Within rev-vdW-DF2//r2SCAN+rVV10, the etch step (*Si)(*SiH)2SiBr + Br(g) → (*SiH)2SiBr2 + *Si• (Br• breaking the Si-Si back bond) on Si(110) with every top Si atom bearing a single H (lateral cell area of 1.25 nm²) (remark: r2SCAN+rVV10 missed its lab check on barriers; a barrierless path may exist; a lower path may exist; semilocal DFT tends to lower or remove radicals' barriers; the etchant has already bound at the start; the saddle may be that of another motion; without the halogen atom's spin-orbit coupling) is found to have an E_TS − E_separated reactants of -0.53 eV. The reaction In-O + H2 → In-H + H-O of one molecule with one In-O bond in a-InGaZnO4 (at a representative 2.26 Å In–O bond, with the attacked In coordinated by 6 O, and the leaving O by 2 Zn and 2 In at 90°, 99° and 132° to that bond) was studied in PBE0-D3(BJ) on r2SCAN+rVV10 geometries (remark: barely checked against measurements; a learned potential made the glass; probably about 0.2 eV too low, to judge by coupled cluster on molecules; the search is unsure in glasses with a metal; reducing the cations instead may be far more favourable), where its energy of the transition state with respect to the separated reactants (free molecule and glass) equals 1.55 eV and its activation energy relative to the molecule's lowest-energy state next to the bond equals 0.70 eV. Within r2SCAN on r2SCAN+rVV10 geometries, the reaction P=O + H2 → P(H)-OH of one molecule with one P=O bond in PSG with a 1:8 P:Si atomic ratio (modeled as Si32P4O74) (one reacting P=O bond (1.45 Å, chosen for a low TS), attacked P center bonded to 4 O in all, the bond's O to 1 P) (remark: barely checked against measurements; the glass is a bond-switching model; other bonds change too; probably about 0.2 eV too low, to judge by coupled cluster on molecules; the highest of 2 saddles; a higher saddle may lie on the way) is found to have an energy of the transition state with respect to the separated reactants (free molecule and glass) of 1.76 eV and an activation energy relative to the molecule's lowest-energy state next to the bond of 1.51 eV. Within PBE0-D3(BJ) on r2SCAN+rVV10 geometries, the reaction Se-Se + H2 → Se-H + H-Se of one molecule with one Se-Se bond in a-GeSe2 (at one 2.31 Å bond picked for a low transition state and for a low product, with the attacked Se bonded to 1 Se and 1 Ge, and the leaving Se to 1 Se and 1 Ge at an angle of 100° to the bond) (remark: barely checked against measurements; a learned potential made the glass; other bonds change too; probably about 0.2 eV too low, to judge by coupled cluster on molecules; the highest of 2 saddles; a higher saddle may lie on the way) is found to have an energy of the transition state with respect to the separated reactants (free molecule and glass) of 1.12 eV and an activation energy relative to the molecule's lowest-energy state next to the bond of 1.26 eV. Within r2SCAN on r2SCAN+rVV10 geometries, the reaction La-O + NH3 → La-NH2 + H-O of one molecule with one La-O bond in a-La2O3 (one La–O bond (2.55 Å, chosen for a low saddle-point energy), La under attack 6-fold coordinated by O, leaving O 4-fold by La at 89°, 94° and 122° to the bond) (remark: barely checked against measurements; a learned potential made the glass; other bonds change too; probably about 0.2 eV too low, to judge by coupled cluster on molecules; the search is unsure in glasses with a metal; the attacked bond doesn't fully break) is found to have an energy of the transition state with respect to the separated reactants (free molecule and glass) of 0.25 eV. The etch step (*O)3SiF + HCl(g) + NH3(g) → (*O)2SiClF + *OH + NH3(g) (HCl breaking the Si-O back bond, with NH3 as the proton's relay) on α-cristobalite SiO2(101) with 4.9 single silanols per nm² (1.63 nm² cell) was studied in HSE06-D3(BJ)//r2SCAN+rVV10 with a ωB97M-V cluster correction (remark: r2SCAN+rVV10 missed its lab check on barriers; a higher saddle may lie on the way; the saddle covers only a later part of the step), where its energy of the transition state with respect to the infinitely separated reactants equals 0.24 eV. Within rev-vdW-DF2 on r2SCAN+rVV10 geometries, the reaction Si-O + NH3 → Si-NH2 + H-O of one molecule with one Si-O bond in amorphous HfSiO4 (at one 1.6 Å bond picked for a low transition state, with the attacked Si bonded to 4 O, and the leaving O to 2 Si at an angle of 130° to the bond) (remark: barely checked against measurements; a learned potential made the glass; probably about 0.2 eV too low, to judge by coupled cluster on molecules; the search is unsure in glasses with a metal; the attacked bond doesn't fully break) is found to have an energy of the transition state with respect to the separated reactants (free molecule and glass) of 0.36 eV. Within rev-vdW-DF2 on r2SCAN+rVV10 geometries, the reaction Ta-N + NH3 → Ta-NH2 + H-N of one molecule with one Ta-N bond in a-Ta3N5 (for one 2.04 Å Ta–N linkage taken as typical, its attacked Ta having 6 bonds to N and its outgoing N bridging 4 Ta at 99°, 112° and 127° to the linkage) (remark: barely checked against measurements; a learned potential made the glass; other bonds change too; probably about 0.2 eV too low, to judge by coupled cluster on molecules; the search is unsure in glasses with a metal; the attacked bond doesn't fully break) is found to have an energy of the transition state with respect to the separated reactants (free molecule and glass) of 2.64 eV. Within r2SCAN on r2SCAN+rVV10 geometries, the reaction Si-O + CH3OH → Si-OCH3 + H-O of one molecule with one Si-O bond in amorphous SiO2 with one OH group to six Si (modelled as Si36O75H6) (at one 1.61 Å bond picked for a low product, with the attacked Si bonded to 4 O, and the leaving O to 2 Si at an angle of 141° to the bond) (remark: barely checked against measurements; the glass is a bond-switching model; probably about 0.2 eV too low, to judge by coupled cluster on molecules) is found to have an energy of the transition state with respect to the separated reactants (free molecule and glass) of 0.90 eV and an activation energy relative to the molecule's lowest-energy state next to the bond of 0.84 eV. Within PBE0-D3(BJ) on r2SCAN+rVV10 geometries, the reaction B-C + CH3OH → B-OCH3 + H-C of one molecule with one B-C bond in a-SiBCN (8 at.% H, Si28B24N54C8H10 supercell) (at one representative 1.6 Å B–C bond, attacked B coordinated by 2 N and 1 C, leaving C by 2 B and 2 Si at 92°, 118° and 121° to that bond) (remark: barely checked against measurements; the glass is a bond-switching model; this glass's gap and easiest reactions may be those of defects; probably about 0.2 eV too low, to judge by coupled cluster on molecules) is found to have an energy of the transition state with respect to the separated reactants (free molecule and glass) of 2.28 eV. The reaction Si-Si + HCl → Si-Cl + H-Si of one molecule with one Si-Si bond in non-crystalline SiOₓ of composition x = 1.5 (Si44O66 cell) (one scissile bond of 2.38 Å chosen for a low-energy transition state, 3 O and 1 Si around the attacked Si, 2 O and 2 Si around the leaving Si at 108°, 108° and 115° to the scissile bond) was studied in rev-vdW-DF2 on r2SCAN+rVV10 geometries (remark: barely checked against measurements; the glass is a bond-switching model; other bonds change too; probably about 0.2 eV too low, to judge by coupled cluster on molecules; the highest of 2 saddles), where its energy of the transition state with respect to the separated reactants (free molecule and glass) equals 0.91 eV and its activation energy relative to the molecule's lowest-energy state next to the bond equals 1.26 eV. The reaction Si-O + H2S → Si-SH + H-O of one molecule with one Si-O bond in amorphous SiOCN with 11% H (modelled as Si40O40N18C10H14) (lowest found in a search over such bonds) was studied in r2SCAN on r2SCAN+rVV10 geometries (remark: barely checked against measurements; the glass is a bond-switching model; probably about 0.2 eV too low, to judge by coupled cluster on molecules), where its energy of the transition state with respect to the separated reactants (free molecule and glass) equals 1.25 eV. Within PBE0-D3(BJ) on r2SCAN+rVV10 geometries, the reaction B-N + H2S → B-SH + H-N of one molecule with one B-N bond in a-BN (sp²) (one scissile bond of 1.41 Å selected for a low-lying transition state, with 3 N around the target B and 3 B around the leaving N, whose other bonds are at 112° and 123° to it) (remark: barely checked against measurements; the glass is a bond-switching model; other bonds change too; probably about 0.2 eV too low, to judge by coupled cluster on molecules; the highest of 2 saddles; the attacked bond doesn't fully break) is found to have an energy of the transition state with respect to the separated reactants (free molecule and glass) of 0.16 eV and an activation energy relative to the molecule's lowest-energy state next to the bond of 0.66 eV. The reaction Si-H + HBr → Si-Br + H2 of one molecule with one Si-H bond in hydrogenated amorphous SiC with 42 atomic percent hydrogen (simulated as Si40C44H60) (lowest identified by screening such bonds) was studied in rev-vdW-DF2 on r2SCAN+rVV10 geometries (remark: barely checked against measurements; the glass is a bond-switching model; probably about 0.2 eV too low, to judge by coupled cluster on molecules), where its energy of the transition state with respect to the separated reactants (free molecule and glass) equals 0.39 eV. Within RPBE//r2SCAN+rVV10, the reaction C3H8(g) → CH(CH3)2* + H* (dissociative adsorption; CH(CH3)2 goes to the In adatom and H to the In rest atom) at an adatom and the nearest rest atom (bare In and bare In) on clean InN(0001) 2x2, In adatom model (1.30 nm² slab cell) (remark: r2SCAN+rVV10 missed its lab check on barriers; its electronic state is in doubt; the path was followed in a higher electronic state) is found to have an E_TS − E(separated reactants) of 2.03 eV. Within r2SCAN+rVV10, the reaction Si-Si + NH3 → Si-NH2 + H-Si of one molecule with one Si-Si bond in amorphous hydrogenated silicon-rich nitride (SiN:H) with 13 atomic percent hydrogen (simulation cell Si52N56H16) (averaged over 3 representative bonds) (remark: barely checked against measurements; the glass is a bond-switching model; probably about 0.2 eV too low, to judge by coupled cluster on molecules; many such bonds gave no path; at some sites a higher saddle may lie on the way) is found to have an energy of the transition state with respect to the separated reactants (free molecule and glass) of 2.48 eV. The reaction ZnEt2 → ZnEt* + Et* (dissociative adsorption) on unpassivated Ti(0001) surface (1.19 nm² slab cell) was studied in rev-vdW-DF2//r2SCAN+rVV10 (remark: r2SCAN+rVV10 missed its lab check on barriers; its electronic state is in doubt; r2SCAN+rVV10's magnetism here may be an artefact), where its E_TS − E(separated reactants) equals -1.65 eV and its barrier for the reverse reaction equals 1.36 eV. The reaction Al-O + NH3 → Al-NH2 + H-O of one molecule with one Al-O bond in amorphous Al3O3N (at one 1.98 Å bond picked for a low transition state, with the attacked Al bonded to 4 O and 1 N, and the leaving O to 3 Al at angles of 89° and 138° to the bond) was studied in r2SCAN on r2SCAN+rVV10 geometries (remark: barely checked against measurements; a learned potential made the glass; other bonds change too; probably about 0.2 eV too low, to judge by coupled cluster on molecules; the search is unsure in glasses with a metal; the attacked bond doesn't fully break; a higher saddle may lie on the way), where its energy of the transition state with respect to the separated reactants (free molecule and glass) equals 1.28 eV. Within r2SCAN+rVV10, the reaction Mg-O + H2 → Mg-H + H-O of one molecule with one Mg-O bond in a-MgSiO3 (at one 2.02 Å Mg–O bond chosen for a low-energy product, with the attacked Mg bonded to 5 O and the leaving O bonded to 1 Si and 2 Mg at 91° and 137° to the bond) (remark: barely checked against measurements; a learned potential made the glass; other bonds change too; probably about 0.2 eV too low, to judge by coupled cluster on molecules; the search is unsure in glasses with a metal; counted from a lower form of the glass) is found to have an energy of the transition state with respect to the separated reactants (free molecule and glass) of 2.20 eV. Within HSE06-D3(BJ)//r2SCAN+rVV10 with a ωB97M-V cluster correction, the etch step (*Ge)2(*GeH)Ge(OCH3) + HCl(g) → (*Ge)2GeCl(OCH3) + *GeH2 (HCl breaking the Ge-Ge dimer bond) on (100) germanium with a 2×1 dimer reconstruction and every dimer atom singly H-terminated (periodic slab with a lateral area of 1.28 nm²) (remark: r2SCAN+rVV10 missed its lab check on barriers) is found to have an energy of the transition state with respect to the infinitely separated reactants of 1.33 eV and a reverse activation barrier of 2.07 eV. Within rev-vdW-DF2 on r2SCAN+rVV10 geometries, the reaction Si-O + H2 → Si-H + H-O of one molecule with one Si-O bond in a-La2Si2O7 (one representative site: d(Si–O) = 1.63 Å, attacked Si neighbors 4 O, leaving O neighbors 1 Si + 2 La, ∠Si–O–X = 103°, 134° from this bond) (remark: barely checked against measurements; a learned potential made the glass; other bonds change too; probably about 0.2 eV too low, to judge by coupled cluster on molecules; the search is unsure in glasses with a metal; the highest of 2 saddles) is found to have an energy of the transition state with respect to the separated reactants (free molecule and glass) of 2.53 eV. The reaction Ge-S + HCl → Ge-Cl + H-S of one molecule with one Ge-S bond in a-GeS2 (one bond selected for low E_TS, r = 2.34 Å, CN(attacked Ge) = 2 S, CN(leaving S) = 2 Ge, θ(Ge–S–Ge) = 83°) was studied in r2SCAN+rVV10 (remark: barely checked against measurements; a learned potential made the glass; probably about 0.2 eV too low, to judge by coupled cluster on molecules), where its energy of the transition state with respect to the separated reactants (free molecule and glass) equals 0.10 eV and its activation energy relative to the molecule's lowest-energy state next to the bond equals 0.19 eV. The reaction Si-H + HBr → Si-Br + H2 of one molecule with one Si-H bond in a-SiCN:H with 21 at.% H (modeled as Si46N32C26H28) (one 1.49 Å Si–H bond chosen for a low-energy product, attacked Si bonded to 1 H + 2 N + 1 C, leaving H bonded to 1 Si) was studied in r2SCAN+rVV10 (remark: barely checked against measurements; the glass is a bond-switching model; this glass's gap and easiest reactions may be those of defects; probably about 0.2 eV too low, to judge by coupled cluster on molecules), where its energy of the transition state with respect to the separated reactants (free molecule and glass) equals 1.06 eV and its activation energy relative to the molecule's lowest-energy state next to the bond equals 1.16 eV. The reaction Al-N + H2S → Al-SH + H-N of one molecule with one Al-N bond in a-AlN (one Al–N bond (1.84 Å, chosen for a low saddle-point energy), Al under attack 4-fold coordinated by N, leaving N 4-fold by Al at 87°, 119° and 125° to the bond) was studied in PBE0-D3(BJ) on r2SCAN+rVV10 geometries (remark: barely checked against measurements; a learned potential made the glass; other bonds change too; probably about 0.2 eV too low, to judge by coupled cluster on molecules; the search is unsure in glasses with a metal; the attacked bond doesn't fully break), where its energy of the transition state with respect to the separated reactants (free molecule and glass) equals 1.46 eV and its activation energy relative to the molecule's lowest-energy state next to the bond equals 0.68 eV. Within rev-vdW-DF2 on r2SCAN+rVV10 geometries, the reaction Sn-O + NH3 → Sn-NH2 + H-O of one molecule with one Sn-O bond in a-ZnSnO3 (lowest identified by screening such bonds) (remark: barely checked against measurements; a learned potential made the glass; probably about 0.2 eV too low, to judge by coupled cluster on molecules; the search is unsure in glasses with a metal; the attacked bond doesn't fully break; includes a lasting rearrangement of the glass; a higher saddle may lie on the way) is found to have an energy of the transition state with respect to the separated reactants (free molecule and glass) of 1.24 eV. Within PBE0-D3(BJ) on r2SCAN+rVV10 geometries, the reaction Te-O + NH3 → Te-NH2 + H-O of one molecule with one Te-O bond in a-TeO2 (at one 1.84 Å bond picked for a low transition state, with the attacked Te bonded to 4 O, and the leaving O to 1 Te) (remark: barely checked against measurements; a learned potential made the glass; probably about 0.2 eV too low, to judge by coupled cluster on molecules; the attacked bond doesn't fully break) is found to have an energy of the transition state with respect to the separated reactants (free molecule and glass) of 0.86 eV and an activation energy relative to the molecule's lowest-energy state next to the bond of 0.86 eV.